Compound	Space group	Case	Method	Remark	Result
TiGeO3	#87	holes	r2SCAN+U + spin-orbit coupling	-	maximum S²σ/τ at 900 K 29 ×10¹⁰ W/(m K² s)
Ge3As2Se6	R-3m	holes	HSE06 + spin-orbit coupling	-	maximum PF/τ at 300 K with a Seebeck coefficient of at least 100 μV/K in magnitude 7.7 ×10¹⁰ W/(m K² s)
stannite copper magnesium tin selenide	-	holes	HSE06 + spin-orbit coupling	-	maximum PF/τ at 300 K with a Seebeck coefficient of at least 100 μV/K in magnitude 8.0 ×10¹⁰ W/(m K² s)
Y4C7	#14	holes	HSE06 + spin-orbit coupling	-	maximum S²σ/τ at 600 K 19 ×10¹⁰ W/(m K² s); maximum S²σ/τ at 900 K 29 ×10¹⁰ W/(m K² s)
α-gold monoselenide	-	holes	r2SCAN + spin-orbit coupling	The undoped crystal's own electrons and holes change the coefficient by 10 μV/K or more up to 10²¹ per cm³ at 300 K, up to 10²¹ at 600 K and up to 10²¹ at 900 K, and the second set's often at heavier doping and lower temperature too. Those values, of which some even have their sign reversed, hang on the overlap, and on giving electrons and holes the same relaxation time. r2SCAN can close a real gap. HSE06 gives these bands no gap	maximum S²σ/τ at 600 K 0.18 ×10¹⁰ W/(m K² s)
Na2SrP4O12	#125	holes	HSE06 + spin-orbit coupling	-	maximum S²σ/τ at 900 K 9.0 ×10¹⁰ W/(m K² s)
Sr4Bi2S	#64	electrons in the conduction band	r2SCAN + spin-orbit coupling	The undoped crystal's own electrons and holes change the coefficient by 10 μV/K or more up to 10¹⁸ per cm³ at 900 K, and the second set's often at heavier doping and lower temperature too. Those values hang on the gap, and on giving electrons and holes the same relaxation time. r2SCAN usually makes a gap too narrow. HSE06 gives these bands a gap of 0.62 eV	maximum S²σ/τ at 300 K 2.4 ×10¹⁰ W/(m K² s)
Cu2ZrSeS2	#12	holes	HSE06 + spin-orbit coupling	-	maximum S²σ/τ at 300 K 8.9 ×10¹⁰ W/(m K² s)
Bi2Sn2Te5	#164	electrons in the conduction band	r2SCAN + spin-orbit coupling	The undoped crystal's own electrons and holes change the coefficient by 10 μV/K or more up to 10¹⁹ per cm³ at 300 K, up to 10²⁰ at 600 K and up to 10²⁰ at 900 K, and the second set's often at heavier doping and lower temperature too. Those values, of which some even have their sign reversed, hang on the overlap, and on giving electrons and holes the same relaxation time. r2SCAN can close a real gap. HSE06 gives these bands no gap	maximum S²σ/τ at 600 K 27 ×10¹⁰ W/(m K² s); maximum S²σ/τ at 900 K 44 ×10¹⁰ W/(m K² s)
CuCoZrS4	#74	electrons in the conduction band	HSE06 + spin-orbit coupling	-	maximum PF/τ at 300 K with a Seebeck coefficient of at least 100 μV/K in magnitude 8.8 ×10¹⁰ W/(m K² s)
GeNb2O6	#15	electrons in the conduction band	r2SCAN + spin-orbit coupling	-	maximum S²σ/τ at 900 K 28 ×10¹⁰ W/(m K² s)
Sr2OI2	Ibam	holes	HSE06 + spin-orbit coupling	-	maximum S²σ/τ at 300 K 7.9 ×10¹⁰ W/(m K² s); maximum S²σ/τ at 600 K 15 ×10¹⁰ W/(m K² s); maximum S²σ/τ at 900 K 17 ×10¹⁰ W/(m K² s)
Sr6GaN5	#193	holes	HSE06 + spin-orbit coupling	-	maximum S²σ/τ at 600 K 8.7 ×10¹⁰ W/(m K² s); maximum S²σ/τ at 900 K 11 ×10¹⁰ W/(m K² s)
La2ZnSnS5	Cmc21	holes	r2SCAN + spin-orbit coupling	The undoped crystal's own electrons and holes change the coefficient by 10 μV/K or more up to 10¹⁹ per cm³ at 900 K, and the second set's often at heavier doping and lower temperature too. Those values hang on the gap, and on giving electrons and holes the same relaxation time. r2SCAN usually makes a gap too narrow. HSE06 gives these bands a gap of 1.09 eV	maximum S²σ/τ at 900 K 31 ×10¹⁰ W/(m K² s)
CdGa4Sb4S	#160	electrons in the conduction band	r2SCAN + spin-orbit coupling	The undoped crystal's own electrons and holes change the coefficient by 10 μV/K or more up to 10¹⁸ per cm³ at 600 K and up to 10¹⁹ at 900 K, and the second set's often at heavier doping and lower temperature too. Those values hang on the gap, and on giving electrons and holes the same relaxation time. r2SCAN usually makes a gap too narrow. HSE06 gives these bands a gap of 0.55 eV	maximum S²σ/τ at 300 K 5.6 ×10¹⁰ W/(m K² s)
NaBa4Bi3O12	Im-3m	holes	HSE06 + spin-orbit coupling	-	maximum S²σ/τ at 300 K 40 ×10¹⁰ W/(m K² s); maximum S²σ/τ at 600 K 48 ×10¹⁰ W/(m K² s); maximum S²σ/τ at 900 K 49 ×10¹⁰ W/(m K² s)
lanthanum lutetium oxide (LaLuO3)	#167	electrons in the conduction band	HSE06 + spin-orbit coupling	-	maximum S²σ/τ at 300 K 7.8 ×10¹⁰ W/(m K² s); maximum S²σ/τ at 600 K 23 ×10¹⁰ W/(m K² s); maximum S²σ/τ at 900 K 39 ×10¹⁰ W/(m K² s)
Ca4SiN4	#14	holes	r2SCAN + spin-orbit coupling	The holes are so heavy that they may hop rather than move in bands, which the calculation assumes	maximum S²σ/τ at 300 K 6.9 ×10¹⁰ W/(m K² s); maximum S²σ/τ at 600 K 8.8 ×10¹⁰ W/(m K² s); maximum S²σ/τ at 900 K 9.2 ×10¹⁰ W/(m K² s)
Ca3P2	C2/m	holes	HSE06 + spin-orbit coupling	-	maximum S²σ/τ at 900 K 20 ×10¹⁰ W/(m K² s)
Ba2Sn	#62	electrons in the conduction band	HSE06 + spin-orbit coupling	-	maximum S²σ/τ at 600 K 12 ×10¹⁰ W/(m K² s); maximum S²σ/τ at 900 K 21 ×10¹⁰ W/(m K² s)
As2Te2Se	#166	holes	HSE06 + spin-orbit coupling	-	maximum S²σ/τ at 900 K 110 ×10¹⁰ W/(m K² s)
beryllium sulphide (BeS)	#186	electrons in the conduction band	HSE06 + spin-orbit coupling	-	maximum S²σ/τ at 300 K 8.7 ×10¹⁰ W/(m K² s); maximum S²σ/τ at 600 K 19 ×10¹⁰ W/(m K² s); maximum S²σ/τ at 900 K 29 ×10¹⁰ W/(m K² s)
ordered ZnSe0.2S0.8	#156	electrons in the conduction band	HSE06 + spin-orbit coupling	-	maximum S²σ/τ at 300 K 1.7 ×10¹⁰ W/(m K² s); maximum S²σ/τ at 600 K 4.2 ×10¹⁰ W/(m K² s); maximum S²σ/τ at 900 K 7.8 ×10¹⁰ W/(m K² s)
6H-Ba3SrTa2O9	-	electrons in the conduction band	HSE06 + spin-orbit coupling	-	maximum S²σ/τ at 900 K 17 ×10¹⁰ W/(m K² s)
β-HfB2O5	-	electrons in the conduction band	HSE06 + spin-orbit coupling	-	maximum PF/τ at 300 K with a Seebeck coefficient of at least 100 μV/K in magnitude 7.1 ×10¹⁰ W/(m K² s)
double perovskite Sr2CaMoO6	-	holes	r2SCAN + spin-orbit coupling	The holes are so heavy that they may hop rather than move in bands, which the calculation assumes	maximum S²σ/τ at 300 K 11 ×10¹⁰ W/(m K² s); maximum S²σ/τ at 600 K 12 ×10¹⁰ W/(m K² s); maximum S²σ/τ at 900 K 14 ×10¹⁰ W/(m K² s)
C4H5LiO2	#15	electrons in the conduction band	HSE06 + spin-orbit coupling	The electrons are so heavy that they may hop rather than move in bands, which the calculation assumes	maximum S²σ/τ at 300 K 9.5 ×10¹⁰ W/(m K² s); maximum S²σ/τ at 600 K 9.7 ×10¹⁰ W/(m K² s); maximum S²σ/τ at 900 K 8.4 ×10¹⁰ W/(m K² s)
Li2Nb4O11	#15	electrons in the conduction band	r2SCAN + spin-orbit coupling	-	maximum S²σ/τ at 900 K 26 ×10¹⁰ W/(m K² s)
TaPtS5	#63	electrons in the conduction band	r2SCAN + spin-orbit coupling	The undoped crystal's own electrons and holes change the coefficient by 10 μV/K or more up to 10²⁰ per cm³ at 300 K, up to 10²⁰ at 600 K and up to 10²¹ at 900 K, and the second set's often at heavier doping and lower temperature too. Those values, of which some even have their sign reversed, hang on the overlap, and on giving electrons and holes the same relaxation time. r2SCAN can close a real gap. HSE06 gives these bands no gap	maximum S²σ/τ at 600 K 0.43 ×10¹⁰ W/(m K² s)
WMoSe3S	P-6m2	electrons	HSE06 + spin-orbit coupling	-	maximum PF/τ at 600 K with a Seebeck coefficient of at least 100 μV/K in magnitude 8.2 ×10¹⁰ W/(m K² s); maximum PF/τ at 900 K with a Seebeck coefficient of at least 100 μV/K in magnitude 13 ×10¹⁰ W/(m K² s)
Cd4ZnS5	R3m	holes	r2SCAN + spin-orbit coupling	-	maximum S²σ/τ at 300 K 10 ×10¹⁰ W/(m K² s); maximum S²σ/τ at 600 K 32 ×10¹⁰ W/(m K² s); maximum S²σ/τ at 900 K 58 ×10¹⁰ W/(m K² s)
ordered CdTe0.8S0.2	#160	holes	HSE06 + spin-orbit coupling	-	maximum S²σ/τ at 300 K 3.0 ×10¹⁰ W/(m K² s); maximum S²σ/τ at 600 K 9.4 ×10¹⁰ W/(m K² s); maximum S²σ/τ at 900 K 18 ×10¹⁰ W/(m K² s)